individual iridium atom adsorbed on the (100) surface of copper under an equibiaxial compressive strain of 1.5% | r2SCAN+rVV10 | nearest-neighbor Cu distance at the saddle point of the minimum-barrier hop 2.30 Å | hTS of the easiest hop (zero at the clean surface's outermost atom) 1.71 Å | net Bader charge at the saddle point of the lowest-energy hopping path -0.40 e | magnitude of the adatom's Hirshfeld spin moment at the transition state of the lowest-barrier hop 1.24 μ_B